| Compound | Symmetry | Case | Method | Remark | Result |
|---|---|---|---|---|---|
| amorphous InGaZnO4 | - | O atom (bonded to 4 In at 2.10 to 2.39 Å), defect-free, quenched sample 2 | HSE06 on r2SCAN geometries | such values missed their lab check; a learned potential made the glass | ¹⁷O C_Q -2.37 MHz |
| the gas-phase reaction Ru(EtCp)2 + H2O → Ru(EtCp)(OH) + EtCpH | - | - | CCSD(T)//PBE0-D3(BJ) | not checked against measurements | reaction enthalpy at 298 K 283.3 kJ mol⁻¹ |
| formation of MoO(NH)Cl3* and HCl* from MoO(NH)Cl4* and H* on the (001) facet of β-Mo2N terminated by both molybdenum and nitrogen | - | - | rev-vdW-DF2 | this method missed its lab check; a much lower path may exist; only an estimate, as no saddle converged; further bonds break past the saddle | ETS − EIS, with the reactants adsorbed separately as the initial state 2.42 eV |
| process e⁻ + Si3H8 → Si2H5 + SiH3⁻ (dissociative attachment, gas phase) | - | - | B2GP-PLYP-D3(BJ)//ωB97X-D3(BJ) | not checked against measurements | reaction threshold energy from thermochemistry at 0 K 1.91 eV |
| reactant complex of the gas-phase reaction Al(CH3CH(CH3)O)(CH3)2 + Si(NH2)(OSiH3)3 → Al(NHSi(OSiH3)3)(CH3CH(CH3)O)(CH3) + CH4 | - | singlet; second reactant: a molecular model of an amino group on oxide; surface modeled: silicon oxynitride | PBE0-D3(BJ)//ωB97X-D3(BJ) | not checked against measurements | ΔH_298 with respect to the isolated reactants -111.4 kJ mol⁻¹ |
| isolated neutral Ni–Bi atom pair | - | lowest-lying state found, central collision (b = 0), energy in the centre-of-mass frame | scalar-relativistic r2SCAN | not checked against measurements | distance of closest approach r0 at E = 1000 eV 0.671 Å; distance of closest approach r0 at E = 3000 eV 0.4931 Å |
| hydroxylated m-HfO2(-111) slab with 2.3 singly coordinated and 2.3 bridge-bonded OH groups per nm² of surface | - | C atom (bonded to 2 H, O and C) of intact adsorbed BuOH, surface coverage 0.76 nm⁻² | r2SCAN+rVV10 | - | length of the shortest carbon–hydrogen bond 1.09 Å; longest C–H bond length 1.10 Å; interatomic distance between bonded C and O atoms 1.43 Å; d(C–C) 1.52 Å; height relative to the topmost heavy atom of the surface before adsorption 1.5 Å |
| gaseous AlCl3(NH3) | - | - | PBE0-D3(BJ) | - | Al-Cl bond length (central atom to ligand) 2.111 Å; Al-N bond length (central atom to ligand) 1.994 Å; IAO charge on the central Al 0.99 e; q_Bader(Al), central atom 2.44 e |
| gaseous Si(nPr)F3 | - | name: trifluoro(propyl)silane | ωB97M-V//ωB97X-D3(BJ) | the ion is at best metastable | Si 3p character of the excess-electron orbital in the relaxed anion 42 %; Si 3s character of the excess-electron orbital in the relaxed anion 24 %; F 2p character of the excess-electron orbital in the relaxed anion 17 %; weight of the relaxed anion's excess-electron orbital outside the span of the occupied free-atom shells 10 %; RMS radius of the excess-electron orbital in the relaxed anion 1.9 Å |
| a-TiO2 with an OH site density of 4.1 sites/nm² | - | reaction [C4H9S]* + TiCl4 → Cl* + [C4H9S]TiCl3 at a full inhibitor layer of butanethiol (bound by BuSH + OH* → C4H9S* + H2O; 2.7 per nm²), 1.46 nm² supercell | r2SCAN+rVV10 | not checked against measurements; one patch of a glass that a learned potential made | energy of the separated products relative to the separated reactants 0.27 eV |
| reaction AlCpI2* → AlI2* + (Cp)* on Al-terminated γ-TiAl(110) | - | - | harmonic transition-state theory on r2SCAN+rVV10//rev-vdW-DF2 | the same calculation in rev-vdW-DF2 missed its lab check on barriers; no saddle was found on the path; the slab's lower magnetic state isn't used | log10(k1/s⁻¹), forward step, T = 200 °C 4.4; log10(k1/s⁻¹), forward step, T = 300 °C 6.1; log10(k1/s⁻¹), forward step, T = 400 °C 7.4; lg(k_rev/s⁻¹) at 300 °C, site-normalised, unit coverages 3.5; log10 of the probability of reaction per surface impingement from the gas at 300 °C 0.0 |
| the reaction W((CH3)3CN)2(N(CH3)2)2* → W((CH3)3CN)2(CH3NCH2)(N(CH3)2)* + H* on W(110) | - | - | optB88-vdW//rev-vdW-DF2 | this method puts whole depositions too far uphill | ΔE_rxn (species adsorbed separately) -0.92 eV |
| Co(C2H4) → Co + C2H4 (gas phase) | - | - | CCSD(T)//ωB97X-D3(BJ) | not checked against measurements; a ground state's spin is unsure | bond dissociation energy D_0 1.00 eV |
| Co1 Si2 | Fm-3m | unsupported (111) film with a thickness of 0.51 nm, made, 5-layer slab, Si-terminated on both sides, outermost Si–Si interlayer spacing 1.53 Å before relaxation, transport along [10-1] at 300 K | RPBE on rescaled r2SCAN geometries | not checked against measurements | G_ball/W (ΔEF = -0.2 eV) 6.19 G₀/nm; G_ball/W (ΔEF = -0.1 eV) 5.88 G₀/nm; G_ball/W (ΔEF = +0.1 eV) 5.57 G₀/nm; G_ball/W (ΔEF = +0.2 eV) 5.55 G₀/nm |
| zero-bias junction of FE Hf0.5Zr0.5O2(001) (Pca2_1) with Ti-terminated TiN(111) on both sides | - | 8 cation planes thick, ordered alloy, rock-salt TiN strained to fit the film, abrupt single-domain model, polarization counted from cubic fluorite, with 1/6 O removed for each outermost cation at its top interface, polarized away from the top interface, planes counted from the interface that the polarization points away from | r2SCAN+rVV10 | not checked against measurements; the film became distorted at an interface | layer-projected DOS at the Fermi energy, cation layer 1 0.26 per eV per cation; layer-projected DOS at the Fermi energy, cation layer 2 0.017 per eV per cation; layer-projected DOS at the Fermi energy, cation layer 3 0.0025 per eV per cation; layer-projected DOS at the Fermi energy, cation layer 4 0.00042 per eV per cation; layer-projected DOS at the Fermi energy, cation layer 5 0.0014 per eV per cation; layer-projected DOS at the Fermi energy, cation layer 6 0.017 per eV per cation |
| bare Ru(0001) | - | butylamine adsorbed, 1.01 nm² cell | transition-state theory on optB88-vdW//r2SCAN+rVV10 | not checked against measurements | molecular desorption activation energy from the local Arrhenius slope at 250 °C 1.58 eV; log10 of the molecular desorption rate constant in s⁻¹ at 150 °C -0.7; log10 of the molecular desorption rate constant in s⁻¹ at 250 °C 2.9; log10 of the molecular desorption rate constant in s⁻¹ at 350 °C 5.3; log10 of the molecular desorption rate constant in s⁻¹ at 450 °C 7.1 |
| P42/nmc tetragonal ZrO2, Y on 6.25% of cation sites, compensating O vacancies on 1.56% of O sites | - | -1% biaxial strain relative to the polar phase's (111) plane, lowest-energy orientation for this phase, one Zr30Y2O63 SQS cell | r2SCAN+rVV10 | this method missed its lab check | average low-frequency dielectric constant at constant strain 41.9; static κ normal to the film at fixed strain, fourfold axis about 55° off the film normal 49.6; lowest eigenvalue of the clamped static dielectric tensor 20.8; second-largest principal static permittivity at constant strain 41.1; highest principal static relative permittivity at constant strain 63.7 |
| reaction HI* → H* + I* on Al/Ni-terminated NiAl(110) precovered with 10.7 O per nm² | - | surface cell area 0.94 nm² | harmonic transition-state theory on rev-vdW-DF2 | this method missed its lab check on clean surfaces' barriers; the surface itself rearranges; any barrier to entering the layer is left out; the saddle is mainly another motion than the bond's breaking | log10 of the reactive sticking probability at 300 °C, assuming no blocking by the layer -0.4 |
| (Mg, Ta) co-doped monoclinic HfO2 (P21/c) with 6.25% Mg and 12.5% Ta on the cation sites | - | fully relaxed, single Hf26Ta4Mg2O64 SQS | r2SCAN+rVV10 | - | effective coordination number of Ta 6.3; average first-shell bond length of Ta 2.031 Å; effective coordination number of Hf 6.7; average first-shell bond length of Hf 2.121 Å; effective coordination number of Mg 6.4; average first-shell bond length of Mg 2.149 Å |
| OH⁻-induced splitting of Si(OSiH3)2F-OSiH3 (SiO2 model cluster) at its Si–O bond under aqueous conditions | - | microsolvated by 3 extra waters, 1 mol/L etchant, associative route | ωB97M-V/C-PCM//B3LYP-D4 | this method missed its lab check; the change with temperature is unreliable | log10 of the per-bond transition state theory rate in s⁻¹ at 80 °C in 1 M etchant 4.2 |
| amorphous In-Ga-Zn oxide (In:Ga:Zn = 1:1:4) | - | In atom (with a share of the trapped electrons; neighbours O at 2.08, 2.18, 2.20 and 2.32 Å; nearest metal Zn at 3.10 Å; 3.29 Å from the defect) at an O vacancy holding one H (charge -1; as H on metal; the missing O was bonded to 4 Zn; nearest metals Zn at 1.9 Å, Zn at 2.1 Å, Zn at 2.1 Å, Zn at 2.8 Å and Zn at 3.0 Å) | HSE06 ΔSCF on r2SCAN geometries | not checked against measurements; a learned potential made the glass; it may ionize in a larger cell; metals trap two of the electrons, and in HSE06 such forms are almost never as stable as charge +1; without the cell's charged background, about 0.2 eV higher per unit of positive charge | In 3d core-level binding energy shift relative to the In average in the defect-free film -0.58 eV |
| scandium-doped wurtzite AlN (41.7% of cation sites) | - | (0001) film, 0% biaxial strain, one Al28Sc20N48 SQS | r2SCAN+rVV10 | - | effective coordination number of Al 4.0; average first-shell bond length of Al 1.912 Å; effective coordination number of Sc 4.0; average first-shell bond length of Sc 2.076 Å; effective coordination number of N 3.8; average first-shell bond length of N 1.963 Å |
| reaction Rh(acac)3(g) + 15/2 H2(g) → Rh(s) + 6 CO(g) + 9 CH4(g) | - | acac: acetylacetonate | optB88-vdW//rev-vdW-DF2 | this method missed its lab check, putting depositions too far uphill | electronic contribution to the reaction energy -0.34 eV; free energy of reaction, ΔGr, at 200 °C and a partial pressure of 1 bar for each gas -5.47 eV; free energy of reaction, ΔGr, at 300 °C and a partial pressure of 1 bar for each gas -6.61 eV; free energy of reaction, ΔGr, at 400 °C and a partial pressure of 1 bar for each gas -7.70 eV |
| gaseous WF2(NH2) | - | name: amidodifluorotungsten | CCSD(T)//ωB97X-D3(BJ) | not checked against measurements | vertical detachment energy (VDE) of the anion 1.00 eV |